Simulation summary

Compound & Space group & Case & Method & Remark & Result \\
\hline
SnO2 (P42/mnm) with I on 2.08% of the O sites (1.1×10²¹ cm⁻³) & - & periodic array of neutral dopants, at the undoped r2SCAN lattice, site symmetry m, no spin-orbit coupling & TASK on r2SCAN geometries & not checked against measurements; another form is close in energy, and other methods may prefer it; the Fermi level is uncertain & E$_{F}$ − E$_{C}$ 1.218 eV \\
beta-Ga2O3 & C2/m & vanadium (V, which isn't a vacancy) on Ga's site, charge 0, spin 1, on the Ga site with 6 O at a mean 2.00 Å, about Cs symmetry, nucleus: V with 6 O at 1.95 to 2.09 Å, part of the defect and with the most spin & r2SCAN on HSE06 geometries & not checked against measurements & eQV_zz/h (⁵¹V) 7.35 MHz \\
Si$_{3}$N$_{4}$/GaN structure with polar interfaces & - & N atom (bonded to 1 H at 1.02 Å and 2 Si at 1.75 to 1.89 Å; 3.5 Å from the defect's centre; 1.9 Å into the amorphous Si3N4 from the interface at the N face (000-1) of GaN) at an N vacancy (charge -1; 5.3 Å into the amorphous Si3N4 from the interface at the N face (000-1) of GaN) in a stack & r2SCAN ΔSCF on HSE06 geometries & atoms' shifts narrowly missed their lab check; one small model of the interface & change in the same atom's N 1s binding energy on introducing the defect -0.71 eV \\
rutile (TiO$_{2}$) & - & molybdenum dopant on a titanium site ($\mathrm{Mo_{Ti}}$), charge +1, spin 1/2, about Cs symmetry, nucleus: Ti with 6 O at 1.93 to 2.01 Å, 3.61 Å from the atom with the most spin, mean of 2 alike & PBEsol on HSE06 geometries & not checked against measurements; its structure isn't quite that of the measured centre & e²qQ/h of ⁴⁷Ti -16.0 MHz \\
Si0.5Ge0.5(100)-(2×1), with one Cl on each dimer atom & - & C atom (bonded to H, N and C; one of 2 alike) of intact adsorbed pyridine, coverage 0.82 per nm² & r2SCAN ΔSCF on r2SCAN+rVV10 geometries & not checked against measurements; one random arrangement of the alloy; a bond of the surface opens; less sure, as electrons probably drifted into a level that the hole pulls down & C 1s CLBE shift referenced to the C bonded to H, N and C in the free pyridine molecule 0.48 eV; final-state (screening) part of the C 1s shift (relative to C bonded to H, N and C in gaseous pyridine) -2.23 eV \\
4H-SiC(000-1), with one H on each top C atom, after replacing 12.2 H per nm² by Br & - & removal of one surface atom as SiBr(g), 0.98 nm² cell & RPBE//r2SCAN+rVV10 & not checked against measurements; a rebuilt layer, which a real surface needn't reach; an upper bound; on the hexagonally stacked one of this polytype's two terraces & energy of removal at the most favourable site found, using surface ligands where any are needed 3.02 eV \\
NHNH adsorbed on Rh(100) & - & - & rev-vdW-DF2 & - & ΔE$_{ZPE}$ upon adsorption 0.09 eV; q$_{Bader}$(ads) -0.44 e; adsorbate-induced work function change, one adsorbate per 1.16 nm² -0.68 eV; highest-frequency harmonic mode of the adsorbate 3339 cm-1 \\
rhombohedral Sb$_{2}$Te$_{3}$ & R$\bar{3}$m, No. 166 & boron dopant on a tellurium site ($\mathrm{B_{Te}}$), 6c Wyckoff site, 3 Sb neighbors, mean distance 3.00 Å & DD-RSH-CAM + a hydrogenic model with r2SCAN's band mass & an unsure finite-size correction; spin-orbit coupling matters here, and is left out; this method missed its lab check & acceptor level (0/-1) above E$_{v}$ 0.00 eV; acceptor level (0/-1) below E$_{c}$ 0.28 eV \\
gaseous SnCl3(OiPr) & - & name: trichloro(isopropoxo)tin & binary-encounter-Bethe (BEB) theory on G0W0 levels//ωB97X-D3(BJ) & not checked against measurements & total ionization cross section at an incident electron energy of 100 eV 22.5 Å²; total ionization cross section at an incident electron energy of 200 eV 17.7 Å²; total ionization cross section at an incident electron energy of 500 eV 10.2 Å²; total ionization cross section at an incident electron energy of 1000 eV 6.16 Å² \\
reaction AlH2(Me-amd)* → AlH(Me-amd)* + H* on Al/Ru-terminated RuAl(110) & - & Me-amd: N,N'-dimethylacetamidinate & optB88-vdW//rev-vdW-DF2 & this method puts whole depositions too far uphill & surface reaction energy ΔE, each adsorbate in its own cell 0.09 eV \\
Si(111), with one H on each top Si atom, after 7.8 exchanges per nm² of H for Cl & - & one impact of a neutral 25 eV Ar atom, incident along the normal, on a line that passes 1.72 Å from Cl 2.1 Å above the top and 1.72 Å from Si at the top, slab at 0 K & r2SCAN molecular dynamics & one trajectory, not a mean & max. Ar depth relative to the highest host atom (positive below, negative above) 2.31 Å; minimum projectile–Cl separation during the impact 2.03 Å; minimum projectile–Si separation during the impact 1.92 Å; highest recoil energy among the slab's silicon atoms 1.72 eV; highest recoil energy among the slab's chlorine atoms 4.12 eV \\
interstitial O near the interface of ZrO2/SiO2 on Si(001) & - & 0.6 Å into the Si from interface 1, the upper (001) face of Si against SiO2, bonded to 2 Si at charge 0 & HISS & one site in one model; shallow levels aren't counted; the defect moves or rebonds away from this site & stable defect charge state q from VBM to CBM of Si 0.00 e \\
α-AlF3(11-20) & - & reaction Al* + 3 F* + 2 HCOOH(g) → Al vacancy + AlF(HCOO)2(g) + 2 HF(g) at a top Al atom (originally bonded to 5 F), 1.39 nm² cell & rev-vdW-DF2//r2SCAN+rVV10 & r2SCAN+rVV10 missed its lab check on which materials etch & energy change of the overall reaction per etched atom 3.44 eV \\
CoSi & P2$_{1}$3, No. 198 & freestanding 1.75-nm-thick (100)-oriented thin film, thickness 32 atomic layers, each face terminated by Co and Si and cut 0.87 Å above the subsurface Co/Si layer, ordered F adatoms on the top face only, areal density 5.2 nm⁻² & RPBE on rescaled r2SCAN geometries & this method missed its lab check on elements' work functions & electron work function W, mean of the top and bottom sides 5.18 eV \\
cleavage of the Ge–Ge bond in the Ge cluster model GeH$_{2}$(OH)-GeH$_{3}$ by aqueous NH$_{2}$O⁻ & - & 3 added explicit waters, c(etchant) = 1 mol/L, along the associative path & ωB97M-V/C-PCM//B3LYP-D4 & this method missed its lab check & reactant-complex free energy at 25 °C, referenced to the free reactants -3.8 kJ/mol; Gibbs free energy of the first intermediate (adduct) relative to the separated reactants at 25 °C 3.7 kJ/mol; G(TS2) − G(separated reactants) for the Ge–Ge bond-breaking step at 25 °C 45.8 kJ/mol; ΔG of the second intermediate vs. separated reactants (bond broken, new group bound to the center, 25 °C) 35.0 kJ/mol; Gibbs free energy change at 25 °C from the isolated reactants to the third transition state (transfer of hydrogen) 60.0 kJ/mol; ΔG$_{PC}$ relative to isolated reactants (T = 25 °C) 6.0 kJ/mol \\
α-cristobalite SiO2(101) with 4.9 single silanols per nm² & - & reaction O-SiHCl(OH)* + H2O → O-SiH(OH)2* + HCl (co-reactant's ligand exchange; following O-H* + SiHCl3 → O-SiHCl2* + HCl and then O-SiHCl2* + H2O → O-SiHCl(OH)* + HCl; the grafted Si is bonded to one O of the surface), 1.63 nm² cell & transition-state theory on HSE06-D3(BJ)//r2SCAN+rVV10 with a CCSD(T) cluster correction & r2SCAN+rVV10 missed its lab check on barriers; a higher saddle may lie on the way; this method's largest rise lies between other states & log_10 k(300 °C) for barrier crossing by the adsorbed reactant (k in s⁻¹) 2.0; log_10 k(400 °C) for barrier crossing by the adsorbed reactant (k in s⁻¹) 3.5 \\
ZrHfO$_{4}$ & Pc, No. 7 & pair made of a tantalum dopant on a hafnium site and an yttrium dopant on a zirconium site ($\mathrm{Ta_{Hf}}$–$\mathrm{Y_{Zr}}$), polar orthorhombic phase, Hf and Zr in alternate (001) planes, charge -1, spin 1/2, about C1 symmetry, nucleus: Y with 7 O at 2.19 to 2.37 Å, part of the defect, 3.71 Å from the atom with the most spin & HSE06 & - & site spin magnetisation (Voronoi-cell integration) 0.000 electrons; N$_{d}$↑ − N$_{d}$↓ in the atom's PAW sphere 0.001 electrons \\
bare monoclinic-phase HfO$_{2}$ (001) substrate & - & F atom (in F4Mo; bonded to Mo, and to Hf of the surface) of reacted MoF6 (split into F4Mo (on Hf and O) and 2 × F (on Hf)), surface coverage 0.95 nm⁻² & r2SCAN on r2SCAN+rVV10 geometries & the surface is metastable, as it has a lower form; other products may be lower & Bader charge on F in the ground state -0.67 e; final-state partial charge on F from Bader analysis, including the charge of the core hole 0.01 e; ΔN$_{Bader}$ of the adsorbate (core-hole state minus ground state, overestimates charge transfer) 0.32 \\
Mo on Al's site near the interface of amorphous Al2O3 on amorphous InGa3Zn2O8 & - & 0.0 Å into the amorphous InGa3Zn2O8 from interface 1, at a site bonded to 5 O & TASK & one site in one model & effective correlation energy U_eff at charge state +2 1.11 eV \\
ZrPbO$_{3}$ & Pbam, No. 55 & hafnium dopant on a lead site ($\mathrm{Hf_{Pb}}$), at Wyckoff position 4g with 4 O neighbours, mean distance 2.50 Å, under its most favourable growth conditions, chemical potentials of -6.42 eV (Hf) and 0 eV (Pb) relative to their elemental phases & r2SCAN with HSE06 band edges & not checked against measurements & defect formation energy at the valence band maximum (q = +2) -2.38 eV; defect formation energy at the valence band maximum (q = 0) 4.09 eV; formation energy with the Fermi level at midgap 1.47 eV \\
amorphous In-Ga-Zn oxide (In:Ga:Zn = 2:1:2) & - & O atom (bonded to 2 In, 1 Ga and 1 Zn; 3.32 Å from the defect) at an O vacancy (charge 0; the missing O was bonded to 3 In and 1 Zn; nearest metals In at 1.7 Å, Zn at 1.8 Å, In at 2.1 Å, In at 2.6 Å and Zn at 3.5 Å) & LAK on r2SCAN geometries & such values missed their lab check; a learned potential made the glass & C_Q(¹⁷O) -3.33 MHz \\
AlIn$_{3}$As$_{4}$ & P$\bar{4}$3m, No. 215 & gold interstitial ($\mathrm{Au_{i}}$), ordered alloy, chemical potentials referenced to the elemental phases & HSE06 & a lower state may be missing; not checked against measurements & formation energy with the Fermi level at midgap 1.49 eV; most stable charge state with the Fermi level at midgap 1 e; defect formation energy at the valence band maximum (q = +1) 0.97 eV \\
amorphous In-Ga-Zn oxide (In:Ga:Zn = 3:2:1) & - & 12 O atoms (those within 4 Å of the defect) at interstitial H (charge -1; as H on metal; nearest metals In at 1.8 Å, Ga at 2.4 Å, Ga at 2.9 Å, In at 2.9 Å and Zn at 3.0 Å) & r2SCAN & not checked against measurements; a learned potential made the glass; usually not the lowest form at this charge; without the cell's charged background, about 0.2 eV higher per unit of positive charge & mean O 1s ΔBE (initial state, same atoms, defective minus defect-free) -0.07 eV \\
Al$_{3}$V & I4/mmm, No. 139 & tI8 D0₂₂, stretched along [001] under uniaxial stress & r2SCAN & - & initial modulus of elasticity 271 GPa \\